DFT results

1. YGeS in P4/nmm, No. 129, (101) slab, d_slab = 10.3 Å: optB86b-vdW (remark: doubtful) work function 4.44 eV
2. ZnCu2CaBa2O6 in P4/mmm, No. 123, (101) slab, d_slab = 11.0 Å: WC work function 3.25 eV
3. Pd4PtTa2 in C2/m, No. 12, (100) slab, d_slab = 4.4 Å: SOGGA work function 4.51 eV
4. Mg2Sc2Zr, (001) film, about 11 Å thick (on the ordered crystal's own axes), with Hg for the outermost Mg: HSE06 hybrid DFT work function 3.97 eV
5. Ga3Ta5, (100)-oriented film, ~10 Å thick, outermost Ga replaced by Ge: HSE06 hybrid DFT work function 4.42 eV
6. MgIr4, (110) film, about 13 Å thick ({210} on the underlying cubic axes), with Pt for the outermost Ir: HSE06 hybrid DFT work function 5.25 eV
7. PdIrNb2, (110)-oriented film, with a thickness of about 8 Å: DFT-LDA work function 4.51 eV
8. Hg2Rb4O in C2/m, No. 12, (010) slab, d_slab = 6.3 Å: r2SCAN meta-GGA work function 2.01 eV
9. Ni2MgCa2 in Immm, No. 71, (100) slab, d_slab = 12.4 Å: HSE06 hybrid DFT work function 3.08 eV
10. AlNi4Hf2Mg in P-3m1, No. 164, (11-20) slab, d_slab = 10.3 Å: HSE06 hybrid DFT work function 4.17 eV
11. NiCo4Ru in Amm2, No. 38, (010) slab, d_slab = 3.8 Å: r2SCAN meta-GGA (remark: doubtful) work function 4.48 eV
12. HfPd3 in R-3m, (0001) surface, 4.6 Å film: DFT-LDA work function 5.12 eV